Computed values

compound, symmetry, system, theory, remark, result
CsI4In2Rb, #5, -, r2SCAN, -, V/N 50 Å³/atom
AlSiTi, #63, -, PET-OMAD-S (machine-learned potential), -, G_VRH 80.51 GPa; Young's modulus (Voigt–Reuss–Hill average) 196.5 GPa; Poisson's ratio from the Hill-averaged bulk and shear moduli 0.220; longitudinal acoustic velocity (polycrystalline average) 7.606 km s⁻¹; polycrystalline transverse sound velocity 4.557 km s⁻¹; θ_D from elastic constants 612.8 K
AgBaBiCa, #216, -, MACE-MPA-0 (machine-learned potential), -, V/N 34 Å³/atom
Co4Rh, #87, "+2% biaxial strain in the (001) plane, other dimensions held", WC, -, computed E_g 0.0 eV
CNNb2, #141, -, HISS, -, average DOS within approximately ±0.2 eV of the Fermi level 0.350 states/eV per atom
F6NbV, #139, +4.5% biaxial strain in the (001) plane, HSE06, -, maximum local spin moment 2.450 Bohr magnetons; energy relative to the unstrained structure 40.87 meV per atom; direction-averaged in-plane stress σ_ip (positive for tension) 7.611 GPa
NbZr2CN2, Imm2, on the lattice of HfZr2CN2, PBEsol, -, average DOS within approximately ±0.2 eV of the Fermi level 0.338 states/eV per atom; Drude plasma energy ħω_p averaged over directions 6.444 eV; direction-averaged ρλ 9.043 10⁻¹⁶ Ω m²
S5Ti4, #87, -, MACE-MPA-0 (machine-learned potential), -, V/N 16 Å³/atom
cobalt(IV) oxide, #166, -, HSE06+D3(BJ), -, maximum local spin moment 1.085 Bohr magnetons
Zr3S2Se4, R3, at 1.5 GPa, HSE06+D3, without LO-TO splitting, highest optical phonon frequency at Γ 319 cm⁻¹
Al2As5In4N, #6, -, PBEsol, -, bulk modulus K 67 GPa
AlKSe2, #122, -, PBEsol, -, harmonic mean of the directional hole effective masses 0.665 m_0; c11 67.46 GPa; c12 23.07 GPa; c13 19.49 GPa; c33 22.67 GPa; c44 14.13 GPa
MgBr2, R-3m, -, r²SCAN+D3(BJ), without LO-TO splitting, highest optical phonon frequency at Γ 304 cm⁻¹
Ga3AlAsSb3, Pmm2, -, PBEsol, -, enthalpy of formation -0.2 eV per atom
wurtzite gallium(III) nitride, -, "+3% biaxial strain in the (10-10) plane, other dimensions held", PBEsol, -, energy relative to the unstrained structure 27.23 meV per atom; direction-averaged in-plane stress σ_ip (positive for tension) 11.98 GPa
InGaAl3N5, Imm2, -, PBEsol, -, G_VRH 95.80 GPa; Young's modulus (Voigt–Reuss–Hill average) 244.8 GPa; Poisson's ratio from the Hill-averaged bulk and shear moduli 0.278; H_V (empirical estimate) 14.46 GPa; longitudinal acoustic velocity (polycrystalline average) 8.032 km s⁻¹